Formula  Space group  Theory  Calculated onset energy in excess of the band gap E_g [eV]  Direct absorption onset at α = 10 μm⁻¹ [eV]  Optical absorption coefficient for vertical transitions at a wavelength of 589 nm [per μm]  Limiting efficiency of a 0.5-micrometre-thick solar cell based on the direct absorption spectrum [%]
NaLiPbSe2  C2/m, #12  r²SCAN+rVV10 shifted to the HSE06 gap  0.24  2.84  0.00  14.4